First-principles data

zinc blende InP, Ni interstitial defect by DD-RSH-CAM (remark: a lower state may be missing; this method missed its lab check on levels) => E_ZPL (electron capture, initial charge +2) 0.75 eV
anatase O2Ti in I4_1/amd, Al interstitial defect by DD-RSH-CAM (remark: a lower state may be missing; this method missed its lab check on levels) => zero-phonon line (ZPL) for hole capture at q = +2 4.46 eV, reorganization energy for hole capture by the q = +2 defect 1.09 eV, average vibrational quantum for hole capture by a center of charge +2 93 meV, lower limit of the Huang-Rhys parameter for hole capture at q = +2 11.7, classical nonradiative hole-trapping barrier (defect charge +2 before capture) 2.62 eV, PL peak position for radiative hole capture by the +2 charge state 3.38 eV
alpha-quartz SiO2 in P3221, F on O's site by r2SCAN with HSE06 band edges (remark: this method missed its lab check on levels) => zero-phonon line (ZPL) for hole capture at q = -1 5.01 eV, reorganization energy for hole capture by the q = -1 defect 2.75 eV, average vibrational quantum for hole capture by a center of charge -1 62 meV, classical nonradiative hole-trapping barrier (defect charge -1 before capture) 0.47 eV, 300 K emission peak width (FWHM) for capture of a VBM hole by the -1 charge state 1.06 eV
rock salt MgO, Bi-for-Mg substitution by DFT-HSE06 (remark: a charge may not be stable) => E_ZPL (electron capture, initial charge +2) 4.87 eV, relaxation energy for electron capture in charge state +2 1.22 eV, mean phonon energy of the q → q − 1 electron-capture transition with q = +2 88 meV, S (Huang–Rhys, lower bound) for e⁻ capture at q = +2 13.9, classical CC-diagram barrier to nonradiative electron trapping by a defect of charge +2 2.74 eV, luminescence band maximum for radiative capture of an electron by the defect with charge +2 3.65 eV
Al7BN8 in Cm, interstitial Mg, an ordered alloy by DD-RSH-CAM (remark: a lower state may be missing; the guest may have taken a host atom's site; the carriers may be the host's own; a charge may not be stable; this method missed its lab check on levels) => zero-phonon line (ZPL) for hole capture at q = +1 3.58 eV, reorganization energy for hole capture by the q = +1 defect 1.51 eV, PL peak position for radiative hole capture by the +1 charge state 2.07 eV, 300 K emission peak width (FWHM) for capture of a VBM hole by the +1 charge state 0.86 eV
wurtzite BeO in P6_3mc, P-for-Be substitution by r2SCAN with HSE06 band edges (remark: an unsure finite-size correction) => zero-phonon line (ZPL) for hole capture at q = +2 4.83 eV, reorganization energy for hole capture by the q = +2 defect 3.04 eV, average vibrational quantum for hole capture by a center of charge +2 85 meV, lower limit of the Huang-Rhys parameter for hole capture at q = +2 35.9, classical nonradiative hole-trapping barrier (defect charge +2 before capture) 0.26 eV, 300 K emission peak width (FWHM) for capture of a VBM hole by the +2 charge state 1.24 eV
bixbyite O3Y2, Ba-for-Y substitution, on the 8a site with 6 O neighbours at a mean 2.28 Å by r2SCAN with HSE06 band edges + a polaron self-interaction correction (remark: this method missed its lab check on levels) => E_ZPL (electron capture, initial charge 0) 4.52 eV, relaxation energy for electron capture in charge state 0 1.14 eV, mean phonon energy of the q → q − 1 electron-capture transition with q = 0 51 meV, S (Huang–Rhys, lower bound) for e⁻ capture at q = 0 22.2, classical CC-diagram barrier to nonradiative electron trapping by a defect of charge 0 2.52 eV, emission FWHM at 300 K for electron capture in charge state 0 0.65 eV
4H-SiC in P63mc, interstitial Ag by r2SCAN with HSE06 band edges (remark: a lower state may be missing) => E_ZPL (electron capture, initial charge +2) 2.56 eV, relaxation energy for electron capture in charge state +2 0.48 eV, mean phonon energy of the q → q − 1 electron-capture transition with q = +2 58 meV, S (Huang–Rhys, lower bound) for e⁻ capture at q = +2 8.3, classical CC-diagram barrier to nonradiative electron trapping by a defect of charge +2 2.23 eV, emission FWHM at 300 K for electron capture in charge state +2 0.44 eV
Ge4SSe3 in P-1, As-for-Ge substitution, an ordered alloy, on the 2i site with 1 S + 2 Se neighbours at a mean 2.53 Å by r2SCAN+rVV10 with HSE06 band edges (remark: this method missed its lab check on levels) => E_ZPL (electron capture, initial charge 0) 0.73 eV, relaxation energy for electron capture in charge state 0 0.66 eV, mean phonon energy of the q → q − 1 electron-capture transition with q = 0 11 meV, S (Huang–Rhys, lower bound) for e⁻ capture at q = 0 61.4, classical CC-diagram barrier to nonradiative electron trapping by a defect of charge 0 0.00 eV
ZrO2 in Pca21, Rh on Zr's site by DFT-HSE06 => zero-phonon line (ZPL) for hole capture at q = -2 3.57 eV, reorganization energy for hole capture by the q = -2 defect 1.47 eV, average vibrational quantum for hole capture by a center of charge -2 51 meV, lower limit of the Huang-Rhys parameter for hole capture at q = -2 28.7, classical nonradiative hole-trapping barrier (defect charge -2 before capture) 0.75 eV, PL peak position for radiative hole capture by the -2 charge state 2.10 eV
alpha-CaF2, Zn-for-Ca substitution by r2SCAN with HSE06 band edges => zero-phonon line (ZPL) for hole capture at q = -2 7.61 eV, reorganization energy for hole capture by the q = -2 defect 1.88 eV, average vibrational quantum for hole capture by a center of charge -2 34 meV, lower limit of the Huang-Rhys parameter for hole capture at q = -2 56.1, classical nonradiative hole-trapping barrier (defect charge -2 before capture) 4.37 eV, 300 K emission peak width (FWHM) for capture of a VBM hole by the -2 charge state 0.78 eV
alpha-N4Si3, Al-for-Si substitution, on the 6c site with 4 N neighbours at a mean 1.73 Å by DFT-HSE06 (remark: not checked against measurements) => E_ZPL (electron capture, initial charge 0) 5.40 eV, relaxation energy for electron capture in charge state 0 0.85 eV, mean phonon energy of the q → q − 1 electron-capture transition with q = 0 88 meV, S (Huang–Rhys, lower bound) for e⁻ capture at q = 0 9.6, classical CC-diagram barrier to nonradiative electron trapping by a defect of charge 0 6.14 eV, luminescence band maximum for radiative capture of an electron by the defect with charge 0 4.56 eV